Calculated properties

compound	symmetry	system	functional	remark	result
gaseous HfCl3(OH)	-	name: trichloro(hydroxo)hafnium	r2SCAN-D4//ωB97X-D3(BJ)	not checked against measurements	VIE 10.92 eV; adiabatic ionization potential 10.85 eV; adiabatic electron affinity 0.66 eV; vertical detachment energy of the anion 2.17 eV
amorphous phase of InGaZnO$_4$ (270 K/ps quench)	-	Ga atom (neighbours O at 1.82, 1.85, 1.86 and 1.91 Å; nearest metal In at 3.04 Å; 2.4 Å from the defect) at interstitial H (charge 0; as H on metal; nearest metals Zn at 1.7 Å, Ga at 2.4 Å, Zn at 2.5 Å, Ga at 2.8 Å and In at 3.0 Å)	HSE06 on r2SCAN geometries	a learned potential made the glass; the structure isn't a minimum in HSE06; this form is never the stable one in HSE06	integrated s spin density within the atom's PAW sphere -0.003 electrons; n$_p$↑ − n$_p$↓ within the atomic PAW sphere -0.003 electrons; local d spin magnetization in the PAW sphere 0.003 electrons
gaseous MoOClI	-	name: chloroiodooxomolybdenum	ωB97X-D3(BJ)	-	harmonic frequency 1 of 6 (lowest to highest) 80 cm⁻¹; harmonic frequency 2 of 6 (lowest to highest) 102 cm⁻¹; harmonic frequency 3 of 6 (lowest to highest) 176 cm⁻¹; harmonic frequency 4 of 6 (lowest to highest) 267 cm⁻¹; harmonic frequency 5 of 6 (lowest to highest) 428 cm⁻¹; harmonic frequency 6 of 6 (lowest to highest) 1111 cm⁻¹
gas-phase reaction TaF5(C2H4) → TaF5 + C2H4	-	-	CCSD(T)//PBE0-D3(BJ)	not checked against measurements	bond dissociation enthalpy (BDE) at 298 K 39.7 kJ/mol
gas-phase DEA channel MoH(CO)$_3$ + e⁻ → MoH(CO)$_2$⁻ + CO	-	-	CCSD(T)//ωB97X-D3(BJ)	not checked against measurements; a ground state's spin is unsure	0 K thermochemical threshold energy -0.31 eV
amorphous MoO3 with 4.1 OH per nm² (a model of molybdenum's native oxide)	-	tetrakis(dimethylamido)hafnium adsorbed on a full inhibitor layer of (dimethylamino)trimethylsilane (bound by SiMe3(NMe2) + H* → SiC3H9* + C2H7N; 2.7 per nm²), 1.46 nm² cell	rev-vdW-DF2//r2SCAN+rVV10	not checked against measurements; one patch of a glass that a learned potential made	adsorption energy for molecular (undissociated) adsorption, negative if favorable -0.68 eV
amorphous gallium-zinc oxide (5:1 Ga:Zn)	-	Ga atom (bonded to 4 O at 1.81 to 1.84 Å), quenched structure 1, no defects	LAK on r2SCAN geometries	such values missed their lab check; a learned potential made the glass	⁷¹Ga quadrupolar coupling constant C_Q -8.0 MHz
4-atom Ta nanocluster on adsorbate-free beta-Mo$_2$N(001)	-	no chemical reaction with the support	RPBE	the same calculation in r2SCAN+rVV10 missed its lab check; rests on an intact structure that is metastable against reacting with the surface	energy of the heaped or upright form less the flat-lying form 1.81 eV
clean TiSi$_2$(001) with the C54 structure	-	tetrakis(dimethylamido)molybdenum adsorbed, lateral cell area 1.57 nm², under 10 Pa of gas	transition-state theory on rev-vdW-DF2//r2SCAN+rVV10	not checked against measurements; the slab has a lower form	log10 of the equilibrium fractional coverage of the molecular (non-dissociated) precursor state at 250 °C, ignoring its reactions 0.0
RhSi	Pnma, no. 62	H bound to the Si vacancy, nearest neighbors of H: 3 Rh	r²SCAN	-	Bader charge on H -0.18 e; V$_{Bader}$(H) 4.5 Å3
bare TiN(100) vs. amorphous SiO$_2$ (4.1 OH nm⁻²)	-	initial uptake of bis(cyclopentadienyl)ruthenium after the inhibitor acetylacetone (enol) (100 Pa; a layer with a one-molecule gap in each cell wherever it stays), precursor partial pressure 10 Pa	transition-state theory on rev-vdW-DF2//r2SCAN+rVV10 (no better than guessing on published processes)	this method missed its lab check on sticking probabilities; first steps on ideal surfaces, not a film's selectivity; one patch of a glass that a learned potential made; the limits are for a further step that takes 1 s or no time; the slab has a lower form; this approach missed its lab check on selectivity; uptake on TiN(100) may be too low	lower limit of log10 of the uptake rate on TiN(100) over that on SiO$_2$ at 150 °C -17.4; lower limit of log10 of the uptake rate on TiN(100) over that on SiO$_2$ at 250 °C -17.3; lower limit of log10 of the uptake rate on TiN(100) over that on SiO$_2$ at 350 °C -17.1; upper limit of log10 of the uptake rate on TiN(100) over that on SiO$_2$ at 150 °C -9.2; upper limit of log10 of the uptake rate on TiN(100) over that on SiO$_2$ at 250 °C -8.2; upper limit of log10 of the uptake rate on TiN(100) over that on SiO$_2$ at 350 °C -7.5
amorphous indium-gallium oxide (2:1 In:Ga)	-	O atom (bonded to 4 In; 3.64 Å from the defect) at an O vacancy (charge +2; the missing O was bonded to 3 In and 1 Ga; nearest metals In at 2.1 Å, Ga at 2.1 Å, In at 2.4 Å, In at 2.7 Å and Ga at 3.1 Å)	r²SCAN	such values missed their lab check; a learned potential made the glass	¹⁷O C_Q 2.77 MHz; η$_Q$ 0.53
gaseous SiMe3(NHtBu)⁺	-	doublet, cation of: (tert-butylamino)trimethylsilane	ωB97X-D3(BJ)	-	Si(center)–C(ligand) distance 1.854 Å; Si–N distance 1.865 Å; smallest angle between two Si–C bonds at the same Si atom 113 deg; largest angle subtended at Si by two C atoms 115 deg; smallest C–Si–N valence angle 101 deg; θ$_{max}$(C–Si–N) 107 deg
Ga + Pb system (two neutral atoms in free space)	-	lowest-energy state found, classical scattering from the repulsive branch, as a function of c.m. collision energy	scalar-relativistic MP2	not checked against measurements	momentum-transfer cross section at 100 eV 4.83 Å²; momentum-transfer cross section at 300 eV 3.17 Å²
the gas-phase reaction ZnMe2(py) → ZnMe2 + pyridine	-	py: pyridine	ωB97M-V//PBE0-D3(BJ)	not checked against measurements	bond dissociation enthalpy (BDE) at 298 K 38.6 kJ/mol; ΔG$_r$ at 298 K and 1 bar -6 kJ/mol; ΔG$_r$ at 500 K and 1 bar -37 kJ/mol; ΔG$_r$ at 700 K and 1 bar -68 kJ/mol
surface dissociation step AlH$_3$I* + * → AlH$_2$I* + H* on Al/Sc-terminated Al$_3$Sc(111)	-	-	r2SCAN+rVV10//rev-vdW-DF2	the same calculation in rev-vdW-DF2 missed its lab check; a pose with a barely broken bond is lower; the saddle has no imaginary mode on a rigid slab	activation energy (E$_a$) relative to the adsorbed reactant state 0.03 eV
gas-phase Co(CO)$_2$(NO)(OH$_2$) fragmentation yielding Co(CO)$_2$(OH$_2$) and NO	-	-	r2SCAN-D4//ωB97X-D3(BJ)	not checked against measurements	bond dissociation energy D_0 2.42 eV
GaN	-	pair made of a N vacancy defect and P incorporated on the N sublattice, charge 0, spin 1/2, about Cs symmetry, nucleus: Ga with 2 N at 1.96 Å, 1 P at 2.26 Å and 1 Ga at 2.65 Å, 3.15 Å from the atom with the most spin	PBEsol on HSE06 geometries	the isotropic part lacks core polarization	isotropic hf interaction constant a of ⁶⁹Ga 955 MHz; axial hyperfine coupling constant b of ⁶⁹Ga (with A∥ = a + 2b) 29.1 MHz
Sr-doped antipolar orthorhombic Pbca HfO$_2$ with 3.12% Sr on the cation sites and 1.56% charge-compensating O vacancies on the O sites	-	coherent with the (111) plane of the polar phase at +2% biaxial strain, in its own most stable orientation, one SQS supercell (Hf$_{31}$SrO$_{63}$)	r2SCAN+rVV10	-	average QTAIM atomic charge of Sr 1.61 e; average QTAIM atomic charge of Hf 2.73 e; average QTAIM atomic charge of O -1.37 e
reaction NH2* + O* → NH* + OH* on TiN(100)	-	-	non-spin-polarized r2SCAN+rVV10//rev-vdW-DF2	the same calculation in rev-vdW-DF2 missed its lab check; these minima needn't be the lowest	E$_a$ (forward, from the last local minimum before the TS) 0.666 eV; reverse activation energy relative to the adjacent product-side local minimum 0.112 eV
beta-Si$_3$N$_4$	P6$_3$/m, no. 176	Fe incorporated on the Si sublattice, 1 × 10^20 defects per cm^3, each with charge -1 and 5 unpaired electrons, no phonon scattering by free carriers	PBEsol (partly with r2SCAN force constants) + T-matrix and Boltzmann transport	the same calculation in r2SCAN missed its lab check on dopants that give free carriers; leaves out scattering by the defect's spin or reorientation; this method makes the pure crystal's conductivity far too high	average mass-only phonon-defect scattering rate at 2 THz 0.17 ns⁻¹; average mass-only phonon-defect scattering rate at 3 THz 1.2 ns⁻¹; average mass-only phonon-defect scattering rate at 4 THz 3.2 ns⁻¹; average mass-only phonon-defect scattering rate at 6 THz 32 ns⁻¹; average mass-only phonon-defect scattering rate at 8 THz 38 ns⁻¹; average mass-only phonon-defect scattering rate at 12 THz 33 ns⁻¹
SiO* ⟶ O* + Si* dissociation on the Si-terminated (10$\bar{1}$2) facet of NbSi$_2$	-	-	rev-vdW-DF2	not checked against measurements; the surface itself rearranges	ΔE$_r$ (each adsorbed species calculated separately) -0.34 eV
a shorted capacitor of tetragonal (P4mm) KNbO3 (001) between Pd(001) electrodes	-	17 cation planes thick, ending in NbO2, fcc Pd strained to fit the film, abrupt single-domain model	PBEsol with a finer k-mesh on r2SCAN+rVV10 geometries	the same calculation in r2SCAN+rVV10 missed its lab check; sensitive to the k-mesh; carriers spilled into the film in r2SCAN+rVV10, so barriers and fields reflect a pinned band edge, not the interface; includes any change in the interface's bonding	change in electron Schottky barrier height on polarization reversal (P away from minus toward the electrode) 0.33 eV
the reaction Ni(iPr-dad)2* → Ni(CH3CH(CH3)NCHCHNC(CH3)CH3)(iPr-dad)* + H* on Al/Ni-terminated NiAl(110) precovered with 12.2 Al per nm²	-	1.64 nm² cell, iPr-dad: 1,4-diisopropyl-1,4-diazabutadiene	RPBE//rev-vdW-DF2	-	apparent activation barrier, referenced to the gas-phase reactant 1.29 eV